DFT results

Q: What does r2SCAN+rVV10 give for BaRhGe [P4/nmm, no. 129]?
A: The reflectance dip wavelength is 500 nm and the R_min at the reflectivity dip is 30 %.

Task: estimate the r2SCAN result for Ba2SrCaAg [P4/mmm, no. 123].
Answer: reflectance dip wavelength 460 nm and R_min at the reflectivity dip 44 %